First-principles data

According to GLLB-SC, Zn₃BeS₄ (I4̄2m) has a hole mass (harmonic mean over directions) of 0.463 m_e.
According to r2SCAN, Mg₄Na₂Cs₂As₃P (I4mm) has a hole mass (harmonic mean over directions) of 0.673 m_e, a highest zone-centre vibration of the computed cell of 360.0 cm⁻¹ and an energy of mixing from CsNaMg2P2 and CsNaMg2As2 in the P4mm structure of 5.746 meV/atom.
At the rVV10 level, Sc₂GeSb₂Te₇ (P3̄m1) shows a hole mass (harmonic mean over directions) of 0.592 m_e, a shear modulus (Hill average) of 17.89 GPa, a Young's modulus (Hill average) of 45.38 GPa, an elastic constant C11 of 68.47 GPa and an elastic constant C12 of 19.78 GPa.
According to PBEsol, SnHf₂GeO₈ (I4̄m2) (remark: doubtful) has a hole mass (harmonic mean over directions) of 1.637 m_e.